Calculated properties

[r2SCAN] rhombohedral Zr3C2Te [R-3m]: average volume per atom = 16.4 Å^3/atom
[r2SCAN] monoclinic Na5SiO3N [P21/m]: crystal density = 2.69 g/cm3, energy relative to the most stable decomposition products = 45 meV per atom, cohesive energy = 3.94 eV atom⁻¹